r2SCAN run on Ca4RhO6 in R-3c (remark: may be too low, without LO-TO splitting) finished: highest phonon frequency = 635 cm-1
r²SCAN+rVV10 run on lead sesquioxide in Cmcm finished: highest phonon frequency = 560 cm-1, highest longitudinal phonon frequency at gamma = 560 cm-1, mean phonon frequency = 250 cm-1, Debye temperature of the mean phonon frequency = 480 K, widest phonon gap = 8 cm-1, zero point energy = 46.6 meV/atom